Calculated properties

Sr2PtSn6 (Amm2) / r2SCAN / ε2^inter(3 eV) 12 / ε2^inter(5 eV) 7.3
Cr2 Ge1 Ni9 (P4/mmm) / r2SCAN / net magnetic moment μ 0.45 μ_B/atom